Calculations on L12 trinickel silicide (using the Ni₃Ge cell parameters) with DFT-r2SCAN (remark: doubtful) yield a density of states within about 0.2 eV of the Fermi energy of 0.488 states/eV per atom and an electron spin polarization in an energy window around E_F of -29.97 %. With DFT-PBE, we obtain for InGa2Bi3 (P3m1) (+0.8% biaxial strain in the (0001) plane) a density of states within about 0.2 eV of the Fermi energy of 0.130 states/eV per atom, an elastic strain energy of 0.877 meV atom⁻¹ and a half-trace of the in-plane stress tensor (compression negative) of 0.529 GPa. With DFT-r2SCAN, we obtain for Ti3V2CN4 (R3m) a density of states within about 0.2 eV of the Fermi energy of 0.476 states/eV per atom. Calculations on the strontium titanium zirconium oxide SrTi₂ZrO₆ (No. 123) (under an applied pressure of 4 GPa) with DFT-PBE yield a density of states within about 0.2 eV of the Fermi energy of 0.505 states/eV per atom and an electron spin polarization in an energy window around E_F of 6.66 %. Calculations on intermetallic CuCo₃PtNi₃ (No. 115) with TPSS yield a density of states within about 0.2 eV of the Fermi energy of 1.046 states/eV per atom, an electron spin polarization in an energy window around E_F of -67.98 % and a maximum spin magnetic moment on a single atom of 1.800 Bohr magnetons. Calculations on ScAuGa (P63mc) (+1.6% biaxial strain in the (0001) plane) with DFT (LDA) yield a density of states within about 0.2 eV of the Fermi energy of 0.704 states/eV per atom. Calculations on rocksalt hafnium mononitride (No. 225) (-1.6% isotropic strain within the (001) plane) with DFT-r2SCAN yield a density of states within about 0.2 eV of the Fermi energy of 0.289 states/eV per atom, an average electron speed at the Fermi level of 11.25 10⁵ m/s, an elastic strain energy of 13.37 meV atom⁻¹ and a half-trace of the in-plane stress tensor (compression negative) of -12.11 GPa. Calculations on In₂Ga₂SbBi₃ (No. 6) (-3.6% biaxial strain in (001), no Poisson relaxation) with DFT-PBEsol (remark: doubtful) yield a density of states within about 0.2 eV of the Fermi energy of 0.298 states/eV per atom.